Crystal; Space group; Case; Method; Remark; Result
AgNiTe; F-43m, #216; -; HSE06; -; "electronic density of states near the Fermi level (within about 0.2 eV) 0.458 states/eV per atom; Fermi velocity averaged over the Fermi surface 7.063 10⁵ m/s"
La2Pt; I4/mcm; -; WC; -; electronic density of states near the Fermi level (within about 0.2 eV) 1.174 states/eV per atom
CaF2Sr; R-3m, #166; -; vdW-DF3-opt1; -; "electronic density of states near the Fermi level (within about 0.2 eV) 0.478 states/eV per atom; Fermi velocity averaged over the Fermi surface 2.460 10⁵ m/s"
WNi2Ag; P4/mmm; -; PBEsol; -; "electronic density of states near the Fermi level (within about 0.2 eV) 0.572 states/eV per atom; Fermi velocity averaged over the Fermi surface 4.434 10⁵ m/s; shear modulus (VRH average) 79.22 GPa; E_Hill 210.6 GPa; elastic modulus C11 365.1 GPa; elastic modulus C12 117.8 GPa"
Pt2S2SeTe; Pm, #6; +1.5% shear strain between [010] and [100]; LAK; -; electronic density of states near the Fermi level (within about 0.2 eV) 0.129 states/eV per atom
AgV3; Cmmm, #65; -; HSE06; -; "electronic density of states near the Fermi level (within about 0.2 eV) 0.613 states/eV per atom; Fermi velocity averaged over the Fermi surface 5.026 10⁵ m/s"
HfN4NbTi2; P3m1, #156; -; PBEsol; -; "electronic density of states near the Fermi level (within about 0.2 eV) 0.439 states/eV per atom; shear modulus (VRH average) 160.2 GPa; E_Hill 407.1 GPa; elastic modulus C11 558.3 GPa; elastic modulus C12 170.7 GPa; elastic modulus C13 146.7 GPa"
RhSnZr6; Pm-3, #200; -; SG4; -; electronic density of states near the Fermi level (within about 0.2 eV) 1.215 states/eV per atom
AgCu2Ta; Fm-3m, #225; -; HSE06; -; "electronic density of states near the Fermi level (within about 0.2 eV) 0.276 states/eV per atom; Fermi velocity averaged over the Fermi surface 5.544 10⁵ m/s"
K2NaAgF6; Fm-3m; -; HSE06; doubtful: a missing or small moment may come from starting with too little spin, or none; electronic density of states near the Fermi level (within about 0.2 eV) 0.836 states/eV per atom
Ti2IrNiCu2Al2; P-4m2; -; r²SCAN; -; electronic density of states near the Fermi level (within about 0.2 eV) 0.610 states/eV per atom
FeMn3B2; Fmm2; -; LDA; -; electronic density of states near the Fermi level (within about 0.2 eV) 0.972 states/eV per atom
B2Mo2V; P4/mbm, #127; -; SCAN; -; electronic density of states near the Fermi level (within about 0.2 eV) 0.437 states/eV per atom
CrFe2Rh; I4/mmm; -; PBEsol; doubtful; "electronic density of states near the Fermi level (within about 0.2 eV) 1.250 states/eV per atom; Fermi velocity averaged over the Fermi surface 2.656 10⁵ m/s; spin polarization near the Fermi level -4.66 %; shear modulus (VRH average) 114.0 GPa; E_Hill 263.9 GPa; elastic modulus C11 206.7 GPa"
CuW5; P4/mmm, #123; -; r²SCAN+SOC; -; electronic density of states near the Fermi level (within about 0.2 eV) 0.530 states/eV per atom
AuCaSi3; I4mm, #107; on the lattice of CaCuSi3; N12; -; electronic density of states near the Fermi level (within about 0.2 eV) 0.241 states/eV per atom
As2Sn2TiZr; P4mm, #99; on the lattice of TiZrSn2Sb2; PBEsol; -; electronic density of states near the Fermi level (within about 0.2 eV) 0.528 states/eV per atom
AgLiNb2Pd2; Amm2, #38; -; WC; -; electronic density of states near the Fermi level (within about 0.2 eV) 0.777 states/eV per atom
Au4InLu; Cmmm, #65; -; r²SCAN+SOC; -; electronic density of states near the Fermi level (within about 0.2 eV) 0.320 states/eV per atom
AuB; P-3m1, #164; -; r²SCAN; -; "electronic density of states near the Fermi level (within about 0.2 eV) 0.340 states/eV per atom; Fermi velocity averaged over the Fermi surface 8.639 10⁵ m/s; directionally averaged bare plasma frequency 8.178 eV; bare in-plane plasma frequency ωp,ab 8.462 eV; c-axis Drude plasma frequency 7.576 eV; direction-averaged ρλ 7.701 10⁻¹⁶ Ω m²"
Au3GeSr2; R-3m, #166; -0.75% biaxial strain in the (0001) plane; HISS; -; "electronic density of states near the Fermi level (within about 0.2 eV) 0.400 states/eV per atom; E(ε) − E(0) 0.588 meV per atom; average in-plane stress (σxx + σyy)/2 (tensile > 0) -0.492 GPa"
CaSnZn; P63/mmc, #194; on the lattice of BaZnSn; optB88-vdW; -; electronic density of states near the Fermi level (within about 0.2 eV) 0.330 states/eV per atom
Sn2ZnZr; P4/mmm, #123; at 1.5 GPa; LDA+SOC; -; "electronic density of states near the Fermi level (within about 0.2 eV) 0.566 states/eV per atom; Fermi velocity averaged over the Fermi surface 6.365 10⁵ m/s"
MoRu; Pmma, #51; -; r²SCAN; -; "electronic density of states near the Fermi level (within about 0.2 eV) 1.144 states/eV per atom; Fermi velocity averaged over the Fermi surface 3.701 10⁵ m/s"
AuIn2IrMg4; P-6m2, #187; -; r²SCAN+rVV10; -; electronic density of states near the Fermi level (within about 0.2 eV) 0.341 states/eV per atom
NbW2; Cmmm, #65; on the lattice of W2Mo; HSE06; -; electronic density of states near the Fermi level (within about 0.2 eV) 0.359 states/eV per atom
PbSiSn; P3m1, #156; on the lattice of SnGeSi; MS2; -; electronic density of states near the Fermi level (within about 0.2 eV) 0.163 states/eV per atom
Ca2MgRh2; Immm, #71; -; PBEsol; -; "electronic density of states near the Fermi level (within about 0.2 eV) 0.519 states/eV per atom; shear modulus (VRH average) 29.97 GPa; E_Hill 78.57 GPa; Poisson's ratio (Voigt–Reuss–Hill average) 0.311; polycrystalline longitudinal elastic wave velocity vl 4.695 km s⁻¹; polycrystalline transverse sound velocity 2.460 km s⁻¹"
Mo2N2RuTi; Imm2, #44; -; r²SCAN+SOC; -; electronic density of states near the Fermi level (within about 0.2 eV) 0.465 states/eV per atom
BiCa2Sb2; Immm, #71; -1.2% biaxial strain in the (100) plane; HSE06; -; "electronic density of states near the Fermi level (within about 0.2 eV) 0.337 states/eV per atom; E(ε) − E(0) 1.968 meV per atom; average in-plane stress (σxx + σyy)/2 (tensile > 0) -0.827 GPa"
Nb2InC (niobium indium carbide); R3m, #160; -; HSE06; -; "electronic density of states near the Fermi level (within about 0.2 eV) 0.353 states/eV per atom; Fermi velocity averaged over the Fermi surface 5.494 10⁵ m/s"
AgSn5; Cmmm; -; BEEF-vdW; doubtful: it relaxed to a cell whose proportions differ from the given one's by over 8%; electronic density of states near the Fermi level (within about 0.2 eV) 0.476 states/eV per atom